## fluorinated m-ZrO2(-111) with 18.0 F/nm², reaction Zr(hfac)2* + 2 F* → Zr vacancy + ZrF2(hfac)2(g) at a top Zr atom (originally bonded to 6 F; already out on the surface, 6.4 Å from its lattice site), after surface restructuring, in a cell of 1.33 nm²
rev-vdW-DF2//r2SCAN+rVV10 results
remark: not checked against measurements; crowded by its periodic images; the last uptake includes an O atom's return to its site; the surface has many rebuilt forms, and lower ones may exist; the surface is metastable, as it has a lower form
desorption energy of the etch product: 2.60 eV

## β-ZrF4(100) with one added ZrF4 unit, reaction Zr(NH2)* + 3 F* → ZrF3(NH2)(g) at the added Zr atom (originally bonded to 6 F), 1.54 nm² cell
ωB97M-V//r2SCAN+rVV10 results
remark: not checked against measurements
desorption energy of the etch product: 2.53 eV